Simulation summary

crystal  symmetry  case  method  remark  ΔE_sub [eV]
triclinic Cd2Zn5Te7  P1  Hg substituting for Zn (Hg_Zn) (site 2 of 5), 1 in 10  r2SCAN+D3(BJ)-ATM+SOC  doubtful: it includes the strain energy of another functional's geometry  0.69
MgY2Al  P4/mmm  Zn substituting for Al, 1 in 8  HSE06  -  0.42
FeNi5  Amm2  Pt substituting for Fe, 1 in 6  PBEsol  -  0.12
Ba2ZnO3  C2/c  Fe substituting for Zn, 1 in 4  TM  doubtful: it includes the strain energy of another functional's geometry  0.89
tetragonal MgMoRh2  P4/mmm  Cd substituting for Mg (Cd_Mg), 1 in 8  PBEsol  -  0.45
LiNbO2  P63/mmc  Ni substituting for Nb, 1 in 8  r2SCAN  -  4.47
trigonal Cu2HfAs2  P-3m1  S substituting for As (S_As), 1 in 18  WC  doubtful: it includes the strain energy of another functional's geometry  -0.22
Ta10Ga6C  P-31m  Pb substituting for Ga, 1 in 12  PBEsol  -  2.23